Computed values

In-Ga-Zn oxide (amorphous, 2:1:3 metal atomic ratio), Zn atom (bonded to 4 O; 3.72 Å from the defect) at an O vacancy holding one H (charge +1; as H on metal; the missing O was bonded to 2 In and 2 Zn; nearest metals Zn at 2.0 Å, In at 2.1 Å, In at 2.4 Å, Zn at 2.5 Å and Zn at 3.5 Å)
functional: r²SCAN
remark: not checked against measurements; a learned potential made the glass; without the cell's charged background, about 0.2 eV higher per unit of positive charge; with the core hole its sign may differ
initial-state contribution to the Zn 1s binding energy shift from the average over Zn atoms in the defect-free film: -0.18 eV
defect-induced initial-state shift in the Zn 1s binding energy of the same atom: 0.19 eV

SiO2(101) (α-cristobalite, 4.9 single silanols/nm²), band of the O-H stretch of OH bonded to Si (one mode per cell) at the reacting site after the step O-H* + SiMe3(OEt) → O-SiMe2(OEt)* + CH4, 1.6 nm² per periodic cell
functional: r2SCAN+rVV10
remark: not checked against measurements; the product may have lower forms
infrared intensity per cell for polarization perpendicular to the surface: 2.6 km/mol

pristine Si(100) in the p(2×2) buckled-dimer reconstruction after an uptake of 13.5 Br atoms nm⁻², recoil ejection of Br from the surface, primary knock-on atom Br in the topmost position, 1 Br–Si bond to the slab, directed along the normal toward vacuum, 1.18 nm² cell, 0 K
functional: r²SCAN
pre-kick Br-Si surface-attachment bond length: 2.21 Å
QTAIM charge of the kicked Br atom prior to the kick: -0.64 e

manganese substituting for aluminum at the coincidence interface of Al3Sc(111) with Si-terminated zinc-blende (3C) SiC(111), interfacial solute density of one atom per 1.16 nm², 4:13 surface cells in coincidence at 13.9°, SiC side strained by 4.1% and 4.1%
functional: r²SCAN
remark: not checked against measurements; an idealized interface, with no sites tried inside the SiC; the conductor would break within itself first; includes a transfer of charge that parted faces wouldn't have
energy of segregation to the SiC free surface created by fracture, from a substitutional site in bulk Al3Sc (negative if exothermic): 0.76 eV

beta-silicon nitride, Si antisite on the N site paired with a Hf-on-Si substitution, charge state +3, at the N site coordinated by 3 Si at 1.73–1.74 Å
functional: r²SCAN
remark: the vacancy's electrons may be shared out unevenly
avg. Bader charge (2 Si sites, 2.0 Å from defect center): 2.10 e
avg. Bader charge (4 N sites, 2.5 Å from defect center): -2.27 e
Bader partial charge q on one silicon atom lying 2.7 Å from the defect center: 3.04 e
Bader partial charge q on one silicon atom lying 3.0 Å from the defect center: 3.06 e
avg. Bader charge (2 N sites, 3.1 Å from defect center): -2.31 e
avg. Bader charge (2 N sites, 3.3 Å from defect center): -2.29 e

CoAl grown by thermal ALD on Al/Co-terminated CoAl(110) with a Co(TMEDA)Cl2 → AlI3 → H2 cycle, doses: 10 Pa for 2 s then 100 Pa for 10 s then 100 Pa for 10 s, with 5 s purges, tmeda: tetramethylethylenediamine
functional: a mean-field microkinetic model on r2SCAN+rVV10//rev-vdW-DF2 (worse than guessing on published processes)
remark: this model missed its lab check; the model has no sink for the precursor's carbon, so any that stays limits growth; the slab's lower magnetic state isn't used; no growth of CoAl, with solid AlN favoured; that may be false, as this functional puts deposition too far uphill
net growth per cycle (GPC) of Al at 200 °C: 0.00 atoms/nm²
net growth per cycle (GPC) of Co at 200 °C: 0.00 atoms/nm²

interstitial O near the interface of amorphous Al2O3 on amorphous InGaZn4O7, 0.1 Å into the amorphous Al2O3 from interface 1, bonded to 2 O at charge +2, bonded to 2 Al + 3 Zn at charge -2
functional: HSE06
remark: one site in one model; a metastable level; includes a wider rearrangement of the stack; the defect moves or rebonds away from this site; not converged with the cell's size; this method missed its lab check; includes rebonding
vertical CTL (-1 → -2) referenced to the VBM of a-InGaZn4O7: 2.62 eV
E_rel (q: -1 → -2, after the vertical transition): 1.44 eV
vertical CTL (-2 → -1) referenced to the VBM of a-InGaZn4O7: 0.29 eV
E_rel (q: -2 → -1, after the vertical transition): 0.89 eV
mass-weighted structural difference between the equilibrium geometries in charge states -1 and -2: 7.4 amu^½ Å

atomic Cl adsorbed on Si-terminated CoSi2(111) precovered with 4.0 (Cp) per nm², slab cell with a surface area of 1.49 nm²
functional: r2SCAN+rVV10//rev-vdW-DF2
remark: the same calculation in rev-vdW-DF2 missed its lab check on clean surfaces; the surface itself rearranges; the layer rearranges into a lower form than its reference
adsorption energy (negative values indicate binding): -3.47 eV

V adatom on free-standing 1T-phase PtSe2 monolayer with a single Pt monovacancy, relaxed adsorption geometry, approach from above, periodic sheet of 47 atoms
functional: HSE06+rVV10 on r2SCAN+rVV10 geometries
highest occupied molecular orbital (HOMO) energy with respect to the vacuum on the atom's side of the sheet: -4.73 eV
LUMO energy relative to the vacuum level on the atom's side: -4.12 eV

reaction Sc(N(CH3)2)3(g) + SiH3CH3(g) → ScSi(s) + 3 CH3NCH2(g) + 5/2 H2(g) + CH4(g)
functional: rev-vdW-DF2
remark: this method missed its lab check, putting depositions too far uphill
reaction energy (electronic): 2.36 eV
reaction free energy at 200 °C with each gas at 1 bar: -0.84 eV
reaction free energy at 300 °C with each gas at 1 bar: -1.42 eV
reaction free energy at 400 °C with each gas at 1 bar: -1.99 eV

monoclinic HfO2 (space group P21/c), Ca on Hf's site next to N on O's site, in its lowest form at each charge
functional: HSE06
remark: the supercell may bias an open shell's anisotropy; not checked against measurements
shift of the defect formation energy on -1.5% hydrostatic volume change, q = +2, Fermi level pinned at the valence band maximum: 190 meV
shift of the defect formation energy on +1.5% hydrostatic volume change, q = +2, Fermi level pinned at the valence band maximum: -208 meV
E_form(ε_biax = -2%) − E_form(ε_biax = 0), (001) plane, q = +2, E_F = E_V: 303 meV
E_form(ε_biax = +2%) − E_form(ε_biax = 0), (001) plane, q = +2, E_F = E_V: -468 meV
strain-induced shift in formation energy for charge state q = +2 with E_F at the valence band maximum, uniaxial stress along [100], ε = -1%: 41 meV
strain-induced shift in formation energy for charge state q = +2 with E_F at the valence band maximum, uniaxial stress along [100], ε = +1%: -48 meV

reaction H2* → 2 H* on Ru(10-15) precovered with 2.4 Me-amd per nm², 1.69 nm² cell, Me-amd: N,N'-dimethylacetamidinate
functional: rev-vdW-DF2
remark: this method missed its lab check on clean surfaces' barriers
reverse activation energy relative to the separately adsorbed products: 1.03 eV

Hf at the Σ5 (210)[001] symmetric tilt grain boundary in bcc Mo, one solute atom per 0.89 nm²
functional: RPBE
remark: only its sign in r2SCAN was checked against measurements
Δ(2γ_int) per solute atom in the Rice-Wang model, solute in the as-cleaved position (negative = embrittling): -0.14 eV

AlN(10-10) whose top Al and N atoms carry one OH and one H respectively, after Br has displaced 2.2 OH per nm², reaction OH(surface) + HBr(g) → Br(surface) + H2O(g), 0.93 nm² slab cell
functional: r2SCAN+rVV10
remark: not checked against measurements; the starting surface has a lower form
avg. reaction energy, zero to current coverage: -0.14 eV
coverage-averaged reaction energy, 1.1 nm⁻² → this coverage: -0.10 eV

amorphous Ga2O3 network, one triplet O2 molecule, at rest in the lowest-energy site of one cell, centered 2.59 Å from the nearest atom of the pristine glass, shortest O–O contact 2.58 Å
functional: r2SCAN+rVV10
remark: a learned potential made the glass; the search can miss sites where the gas takes an electron or reacts
highest harmonic frequency of the guest (host atoms fixed): 1600 1/cm
2nd highest harmonic frequency of the guest (host atoms fixed): 200 1/cm
rigid-host harmonic frequency ω of guest mode 3 (in descending order of frequency): 160 1/cm
4th largest harmonic wavenumber of the guest species with the host immobilized: 160 1/cm
5th largest harmonic wavenumber of the guest species with the host immobilized: 120 1/cm
6th largest harmonic wavenumber of the guest species with the host immobilized: 80 1/cm

W interstitial in a-GeSe, defect charge +3, energetically preferred site of each cell, arithmetic mean over cells
functional: r²SCAN
remark: this method missed its lab check; a learned potential made the glass
first-neighbour distance of the W atom: 2.50 Å

rutile SnO2 (space group P42/mnm), Cu on Sn's site, charge -1, 2 unpaired electrons, no free-carrier scattering, 1e20 defects/cm³, averaged over directions
functional: HSE06 (partly with r2SCAN force constants) + T-matrix and Boltzmann transport
remark: the same calculation in r2SCAN missed its lab check on dopants that give free carriers; the defect's scattering is probably a little low; leaves out scattering by the defect's spin or reorientation
κ_L reduction at room temperature: 13 %
extra thermal resistivity at room temperature: 3.1 m K/kW

TS2 (Ga–N bond cleavage, GaN model cluster Ga(NH2)2(NH3)-NHGa(NH2)2(NH3), aqueous HF + H3O⁺ etchant), 3 further explicit waters, etchant at 1 mol/L, its parts already together, a path on which the metal first binds the new group; at this point: Ga-N breaks
functional: ωB97M-V/SMD//B3LYP-D4
WBI of the Ga–N bond to the leaving group: 0.11
net atomic charge of the gallium centre from intrinsic atomic orbitals: 1.30 e
net atomic charge of the leaving N from IAO population analysis: -1.00 e

amorphous oxide of In and Ga in the atomic ratio 2:1, O atom (bonded to 3 In and 1 Ga; 2.85 Å from the defect) at an O vacancy holding two H (charge +2; as one H on metal and a hydroxyl; the missing O was bonded to 1 In and 2 Ga; nearest metals Ga at 1.8 Å, Ga at 2.0 Å, In at 2.6 Å, In at 3.3 Å and In at 3.3 Å)
functional: HSE06 on r2SCAN geometries
remark: such values missed their lab check; a learned potential made the glass; includes a lasting rearrangement of the glass
nuclear quadrupole coupling constant C_Q of ¹⁷O: 2.24 MHz

wurtzite ZnO(0001) with a bridging hydroxyl coverage of 5.6 OH/nm², reaction OH* + EtOH → OEt* + H2O (surface group's replacement), in-plane supercell area 1.08 nm²
functional: ωB97M-V//r2SCAN+rVV10
remark: not checked against measurements; the polar slab has an unscreened field
reaction energy at the most stable site found, from separated reactants to separated products: -0.20 eV

the reaction SiH3CH3* → CH3* + SiH3* on Si-terminated tetragonal MoSi2(112) precovered with 6.5 CH3 per nm², 1.24 nm² cell
functional: harmonic transition-state theory on r2SCAN+rVV10//rev-vdW-DF2
remark: the same calculation in rev-vdW-DF2 missed its lab check on clean surfaces' barriers; the surface itself rearranges; the layer rearranges into a lower form than its reference; the layer has a lower arrangement that the search missed; the barrier may be far too high, as the path may not begin at the reactant's lowest pose; counts from the reactant's rearranged layer; the top may be too high, as its layer is in a higher form than the reactant's; may include a further rebuilding of the surface
log₁₀ of the forward rate constant k_f (s⁻¹) at 200 °C: -21.1
log₁₀ of the forward rate constant k_f (s⁻¹) at 300 °C: -15.5
log₁₀ of the forward rate constant k_f (s⁻¹) at 400 °C: -11.7

substitutional N on an O site near the amorphous Al2O3/amorphous InGa3Zn2O8 interface, 2.5 Å into the amorphous InGa3Zn2O8 from interface 1, at a site bonded to 2 Ga + 2 Zn, Fermi level at the VBM of amorphous InGa3Zn2O8, against N2 molecules and O2 molecules
functional: HSE06
remark: one site in one model; includes a wider rearrangement of the stack; not converged with the cell's size; an unsure charge correction; not checked against measurements
defect formation energy in charge state +5: -7.01 eV
defect formation energy in charge state +4: -4.20 eV
defect formation energy in charge state +3: -1.81 eV
defect formation energy in charge state +2: 0.17 eV

F-terminated m-HfO2(-111) (18.3 F nm⁻²), reaction HfCl* + 3 F* → Hf vacancy + HfF3Cl(g) at a top Hf atom (originally bonded to 6 F; already out on the surface, 6.3 Å from its lattice site), reconstructed surface, 1.31 nm² cell
functional: RPBE//r2SCAN+rVV10
remark: not checked against measurements; the surface has many rebuilt forms, and lower ones may exist; the surface is metastable, as it has a lower form
energy change on desorption of the etch product: 0.80 eV

amorphous InGaZnO4 surface carrying 6.9 × 10¹⁴ OH/cm², band of the Ti-Cl stretch of Cl bonded to Ti (mixed with the Ti-Cl stretch of Cl bonded to Ga and Ti; Zn-O stretch of OH bonded to two Zn; the lower in wavenumber of 2 such; one mode per cell) at the reacting site after the step O-H* + TiCl4 → O-TiCl3* + HCl, 1.2 nm² per periodic cell
functional: PBEsol
remark: such values missed their lab check in r2SCAN+rVV10; one small patch, and a learned potential made the glass; the product may have lower forms; less sure, as it couples to atoms that were held
harmonic vibrational frequency: 375 1/cm

aqueous cleavage of the Si-Sb bond of Si(OH)3-SbH2 (a cluster model of antimony-doped silicon) by HF, microsolvated by 3 extra waters, 1 mol/L etchant, associative route
functional: LC-ωPBE-D3(BJ)/SMD//B3LYP-D4
remark: this method missed its lab check
effective activation Gibbs energy at 25 °C (maximum rise above the lowest preceding minimum, reactants included): 59.0 kJ mol⁻¹
log10 of the per-bond transition state theory rate in s⁻¹ at 25 °C in 1 M etchant: 2.5

otherwise unpassivated Ge(001)-(2×1), reaction SiH2CH3* → SiH(CH3)* + H* (decomposition of an adsorbed fragment; the group's H moves to a surface Ge atom that is bonded to its site, and its Si atom bonds to a surface Ge atom that is bonded to its site) at neighbouring atoms of two dimers in one row (Ge-SiH2CH3 and Ge-H), in-plane supercell area 2.56 nm²
functional: RPBE//r2SCAN+rVV10
remark: not checked against measurements; a state with two lone dangling bonds may have a lower, spin-polarized form; the reference surface relaxed to a lower form
Δ_rE: 0.51 eV

wurtzite gallium nitride (space group P63mc, #186), Mn-on-Ga substitution paired with a Li-on-Ga substitution, defect charge -2, Cs point symmetry
functional: r²SCAN
mean Li–N distance (defect Li to 3 N neighbours): 2.018 Å
total spin magnetic moment: 4 μB

amorphous oxide of Ga and Zn in the atomic ratio 1:1, Ga atom (bonded to 4 O; 3.71 Å from the defect) at an O vacancy holding one H (charge -1; as H on metal; the missing O was bonded to 2 Ga and 1 Zn; nearest metals Ga at 1.2 Å, Ga at 1.8 Å, Zn at 2.1 Å, Ga at 3.4 Å and Ga at 3.7 Å)
functional: r²SCAN
remark: such values missed their lab check; a learned potential made the glass; metals trap two of the electrons
⁷¹Ga quadrupolar coupling constant C_Q: 15.4 MHz
quadrupole asymmetry parameter η: 0.64

a-Al2O3 on a-InGaZnO4, O atom (bonded to 1 Ga at 1.91 Å, 1 Sn at 2.03 Å and 1 In at 2.14 Å; bonded to the added Sn; 1.5 Å into the amorphous InGaZnO4 from the interface) at Sn on Ga's site with added F (charge 0; 2.8 Å into the amorphous InGaZnO4 from the interface) in a stack
functional: PBEsol ΔSCF on HSE06 geometries
remark: atoms' shifts narrowly missed their lab check; one small model of the interface; includes a wider rearrangement of the stack
ΔBE (O 1s, same atom, with defect minus without): 0.36 eV
O 1s ΔBE, initial-state part (with defect minus without, same atom): 0.76 eV
final-state component of the O 1s CLS vs. the same atom in the defect-free cell: -0.40 eV

polar orthorhombic (Pca21) Hf0.5Zr0.5O2 with Y on 6.25% of the cation sites and Ta on 6.25% of the cation sites, clamped to the polar phase's (001) plane at 0% biaxial strain, in its own lowest orientation, one quasi-random Hf14Zr14Y2Ta2O64 cell
functional: r2SCAN+rVV10
remark: not checked against measurements
short lattice constant of the pseudocubic cell: 5.050 Å
intermediate edge length of the pseudocubic cell: 5.073 Å
longest edge of the pseudocubic cell: 5.255 Å

fluorinated m-ZrO2(-111) (18.0 F/nm²), recoil ejection of F from the surface, single trajectory, topmost F bonded to 1 surface Zr atom and given 7.175 eV of kinetic energy along the outward normal, 1.33 nm² supercell, T = 0 K
functional: r2SCAN molecular dynamics
maximum restoring force on the F atom: 3.93 eV/Å
height gained by the fluorine atom at the force maximum: 0.54 Å
exit angle relative to the surface normal as the fluorine breaks free: 15 deg
in-plane E_k of the F recoil as it escapes the surface: 0.07 eV
total kinetic energy of the slab atoms at the moment the F comes clear: 0.21 eV
maximum atomic displacement in the slab as the F atom clears the surface: 0.31 Å

Mo interstitial in a-Zr2Al2O7, charge state +4, E_F at midgap, averaged over the lowest-energy site of each cell
functional: PBEsol on r2SCAN geometries
remark: not checked against measurements; a learned potential made the glass
insertion energy relative to bulk Mo: 1.03 eV